Calculated properties

Compound, Space group, Case, Method, Remark, Result
OsAl, Pm-3m, "diffusion of interstitial N, N2 atmosphere at 1 bar, treated as a dilute solid solution with no compound precipitation", r²SCAN + harmonic transition-state theory, not checked against measurements, log₁₀ of the permeability Φ (atoms m⁻¹ s⁻¹) at 100 °C -21.3; log₁₀ of the permeability Φ (atoms m⁻¹ s⁻¹) at 400 °C -3.5; log₁₀ of the permeability Φ (atoms m⁻¹ s⁻¹) at 800 °C 4.8
RhAl (rhodium aluminide), Pm-3m, "antiphase boundary with (110) as its boundary plane, offset by 1/2[1-11], then slid in plane from the ideal geometry, ε⊥ = 3% (tensile), with the work term at fixed normal stress", PBEsol on r²SCAN geometries, the same calculation in r2SCAN missed its lab check, fault energy per unit area 485 mJ/m²
InN (indium mononitride), P6_3mc, "Tl replacing In at the I1 fault, (0001) plane,, q = 0", DFT-r2SCAN, -, "Q_Bader(Tl), site nearest the fault plane 1.12 e; d_min(Tl–X) at the site nearest the fault plane, X = any neighboring atom 2.245 Å; Bader charge of Tl far from the fault 1.13 e; shortest interatomic distance to Tl at a site far from the fault 2.243 Å; relaxation volume far from the fault 3.7 Å³"
zinc blende GeSi, -, Ta_Si center, DFT-r2SCAN, -, Bader charge of the Ta atom in charge state 0 1.09 e; Bader charge of the Ta atom in charge state -1 0.97 e
adatom of nickel on the (210)-oriented surface of CsCl-type NiAl terminated by aluminum atoms, -, "without reconstruction, thermodynamically most stable termination", DFT-PBEsol, the same calculation in r2SCAN missed its lab check on pure metals' adatoms, "migration energy Em for motion along [001] 1.01 eV; diffusion activation energy parallel to [001], including the defect formation energy, for the stoichiometric crystal at 300 °C 1.54 eV; migration barrier across [001] 1.58 eV; diffusion activation energy Q = E_f + Em across [001], stoichiometric crystal at 300 °C 2.12 eV"
Pca2₁ Hf0.5Zr0.5O2, -, "(011) layer strained biaxially by 0%, random alloy modelled by a single Hf16Zr16O64 SQS, no domain walls, long axis as 1 and polarization direction as 3, fluorite taken as the nonpolar reference", r²SCAN+rVV10, not checked against measurements, e33 -1.51 C m⁻²; e31 -1.61 C m⁻²; e32 -1.65 C m⁻²; e15 -0.24 C m⁻²; e24 0.68 C m⁻²
InGaZnO4 in the amorphous state, -, "Ga atom (neighbours O at 1.79, 1.85, 1.88 and 1.92 Å; nearest metal Ga at 3.09 Å; 2.33 Å from the defect) at interstitial H (charge +1; as a hydroxyl; nearest metals Zn at 2.2 Å, Ga at 2.3 Å, In at 2.4 Å, In at 2.6 Å and Zn at 2.7 Å)", LAK on r²SCAN geometries, "such values missed their lab check; a learned potential made the glass; the sign means little, as η is near 1", ⁷¹Ga quadrupolar coupling constant C_Q 20.4 MHz; electric field gradient asymmetry parameter 0.94
Te-substitutional Br in freestanding ML GaTe, -, -, r²SCAN+rVV10 + SOC, such values missed their lab check, E(+1/0) - E_VBM 1.13 eV; E_CBM - E(+1/0) 0.58 eV; ε(+1/0) vs. vacuum -4.27 eV; E(0/-1) - E_VBM 1.45 eV; E_CBM - E(0/-1) 0.26 eV; ε(0/-1) vs. vacuum -3.96 eV
the aqueous cleavage of the Si-O bond of Si(OH)F2-OSiH3 (a cluster model of SiO2) by water (helped by H3PO4), -, "3 further explicit waters, etchant at 1 mol/L, associative path", PBE0-D3(BJ)/SMD//B3LYP-D4, this method missed its lab check; the change with temperature is unreliable, log10 of the Eyring rate constant per bond (s⁻¹) at 80 °C and 1 M etchant 2.7; log10 of the Eyring rate constant per bond (s⁻¹) at 160 °C and 1 M etchant 2.5
amorphous In-Ga-Zn oxide (In:Ga:Zn = 3:1:1), -, nearest metal to an H on metal at interstitial H (charge -1), DFT-r2SCAN, "such values missed their lab check, which had only other elements; a learned potential made the glass; most sites include a lasting rearrangement of the glass; most sites probably have a lower form", "absolute value of C_Q(¹¹⁵In), averaged over 10 In-occupied sites 286 MHz; min. absolute ¹¹⁵In QCC (C_Q, 10 In sites) 166 MHz; max. absolute ¹¹⁵In QCC (C_Q, 10 In sites) 434 MHz; standard deviation (1σ) of the magnitude of the ¹¹⁵In quadrupolar coupling constant C_Q over 10 In sites 81 MHz; size of the quadrupole coupling C_Q of ¹¹⁵In (mean over the 3 sites where it's bonded to 4 O and 1 H) 303 MHz; size of the quadrupole coupling C_Q of ¹¹⁵In (mean over the 7 sites where it's bonded to 5 O and 1 H) 279 MHz"
gaseous SbH2(OMe), -, -, PBE0-D3(BJ), -, "total dipole moment 1.08 D; energy of the highest-lying occupied molecular orbital -7.66 eV; theoretical frontier orbital energy gap 6.51 eV; zero-point energy (ZPE) 144.6 kJ/mol; standard absolute molar entropy, 298 K 309 J/(mol K); ω of the strongest IR band (harmonic) 1907 cm⁻¹"
gas-phase reaction WOCl4 + H2 → W(O)HCl3 + HCl, -, -, transition-state theory on ωB97M(2)//PBE0-D3(BJ), not checked against measurements, log10 of the pseudo-first-order rate constant in s⁻¹ at 100 Pa of co-reactant and 200 °C -12.9; log10 of the pseudo-first-order rate constant in s⁻¹ at 100 Pa of co-reactant and 300 °C -9.9; log10 of the pseudo-first-order rate constant in s⁻¹ at 100 Pa of co-reactant and 400 °C -7.8
Mo3Al, Pm-3n, Mo-Al divacancy, DFT-r2SCAN, this method missed its lab check on diffusion in compounds; a lower path may exist, "Em 1.61 eV; Ea of diffusion including the defect formation energy, stoichiometric compound at 300 °C 8.01 eV"
tantalum adatom on titanium (0001), -, -, DFT-PBEsol, the program warned about an electronic state, "nearest-neighbor Ti distance at the saddle point of the minimum-barrier hop 2.32 Å; adatom z coordinate at the saddle point of the easiest hop, with the clean surface's topmost atom at z = 0 1.69 Å; adatom local spin magnetic moment, magnitude, by Hirshfeld analysis at the saddle of the minimum-barrier hop 0.58 Bohr magnetons"
ZnO (zinc monoxide), -, Pt_i center, DFT-r2SCAN, -, Bader charge of the Pt atom in charge state +4 1.48 e; Bader charge of the Pt atom in charge state +2 0.70 e
amorphous Si3N4 with 4.3 NH2 and 4.3 NH per 100 Å² of surface, -, "reaction Mo(cht)(CO)3 → Mo(cht)(CO)2* + CO (Mo(cht)(CO)3 = tricarbonyl(cycloheptatriene)molybdenum) at a full inhibitor layer of acetic acid (bound by AcOH + NH2* → C2H3O2* + NH3; 4.3 per nm²), less one molecule per cell,, 1.16 nm² surface unit cell", HSE06-D3(BJ)//r²SCAN+rVV10, not checked against measurements; its edge-sharing tetrahedra may be unusually reactive; one patch of a glass that a learned potential made; the slab has a lower form, "energy of the transition state with respect to the separated reactants 0.85 eV; activation barrier relative to the adsorbed state 1.74 eV; change in transition-state energy due to the inhibitor (inhibited − uninhibited, most favorable site on each) 0.36 eV; reaction energy before product desorption, relative to the separated reactants 0.65 eV; overall reaction energy, separated reactants to separated products 0.85 eV"